Calculated properties

compound	case	method	length of the shortest adsorbate-to-surface Ge-Ir bond [Å]	length of the shortest adsorbate-to-surface H-Ir bond [Å]
GeH4/Ir(111), clean surface	coverage 0.98 per nm², reacted: split into GeH (on Ir) and 3 × H (on Ir), 3 Ge-H bonds opened	r²SCAN+rVV10	2.38	1.59